Calculated properties

[transition-state theory on r²SCAN+rVV10] α-cristobalite SiO2(101) with a single-silanol density of 4.9 nm⁻², reaction Zn-O-H* + ZnEt2 → Zn-O-ZnEt* + C2H6 (next cycle's ligand exchange; following O-H* + ZnMe2 → O-ZnMe* + CH4 and then O-ZnMe* + H2O → O-Zn(OH)* + CH4; the grafted Zn is bonded to one O and one OH of the surface), simulation cell of area 1.63 nm² (remark: this method missed its lab check on barriers; a barrierless path may exist; the reference surface relaxed to a lower form): log10(kf/s⁻¹) at 300 °C starting from the adsorbed pre-reaction complex = 3.9, log10(kf/s⁻¹) at 400 °C starting from the adsorbed pre-reaction complex = 5.2
[r²SCAN+rVV10//rev-vdW-DF2] dissociation of adsorbed HI into adsorbed H and I on Mo(110) with 8.9 preadsorbed Cl atoms per nm², A = 1.12 nm² (remark: not checked against measurements; the layer rearranges into a higher form than its reference, and a lower one may exist): reaction energy at infinite separation of the adsorbed species = -1.01 eV
[r²SCAN+rVV10] W(110), with half a layer of O in threefold hollows (2×1), surface W atom (bonded to 2 O and 10 W, and to S of the adsorbate; 1.2 Å below the adsorbate-free surface's top heavy atom) beside the adsorbed product of the step H2S → SH* + H* (H2S dissociates at a bond to H), coverage 0.88 per nm² (remark: the product may have lower forms): shortest W–O bond length = 2.04 Å, longest W–O bond length = 2.08 Å, shortest W–W bond = 2.67 Å, W-W bond length (max) = 3.22 Å, r(W_surf–S_ads) = 2.87 Å
[rev-vdW-DF2] HCN* → CH* + N* on Cl-precovered, Si-terminated NbSi2(10-12) (3.9 Cl/nm²), A = 1.53 nm² (remark: the barrier may be far too high, as the path may not begin at the reactant's lowest pose): C-N separation at the saddle point for the dissociating bond = 1.79 Å, magnitude of the imaginary frequency at the transition state in the rigid-slab approximation = 503 1/cm, net charge on the adsorbate at the saddle point (Bader partitioning) = -2.48 e, ZPE correction to the forward barrier = -0.09 eV